Calculated properties

According to PBEsol+DMFT, the (110) facet of TaFe [Pm-3m, no. 221] (4.3 Å film) has a largest long-lived d-shell local moment in the paramagnetic state of 0.216 μ_B, a largest instantaneous d-shell moment m_inst of 1.759 μ_B and a quasi-particle mass in units of the bare band mass of 1.242.
At the optB88-vdW level, the (110) facet of CsAuC2 [P4/mmm, no. 123] (13.4 Å film) (remark: doubtful: it includes the strain energy of another functional's geometry) shows a surface energy γ of 0.23 J/m².
According to HSE06 hybrid DFT, V(Cs)[0] in Cs2Ag2HfSe4 [C222, no. 21] (36-atom cell) has a calculated largest gap near EF of 2.691 eV and a calculated electronic gap between occupied and empty levels of 0.000 eV.
According to rigid-ion Morse (force field), BaSr5ZrO8 [Immm, no. 71] has a Hill-averaged shear modulus GH of 38.16 GPa, an aggregate Young's modulus Y (VRH) of 96.39 GPa, an ω_max(Γ) of the simulation cell of 674.9 cm^-1, a ΔH_mix relative to Sr6ZrO8 (Fm-3m) and Ba6ZrO8 (Fm-3m) of 8.280 meV per atom, a ν (Hill average) of 0.263 and a polycrystalline longitudinal elastic wave velocity vl of 4.964 km s⁻¹.
According to DFT (PBEsol), Ca10LiIn [P-1, no. 2] (remark: doubtful) has a density of states N(E) averaged over approximately EF ± 0.4 eV of 1.107 states/eV per atom.
According to r2SCAN meta-GGA, the (110) facet of CoPt2Cu [P4/mmm, no. 123] (3.8 Å film) has a work function of 5.17 eV.
At the SOGGA level, a neutral N vacancy (site 1 of 5) in Ta3W2N5 [Amm2] (50-atom cell) shows a density of states N(E) averaged over approximately EF ± 0.4 eV of 0.308 states/eV per atom.
According to r2SCAN+SOC, the (100) facet of SrZn2Ge2 [P4/nmm, no. 129] (6.5 Å film) has a work function of 4.04 eV.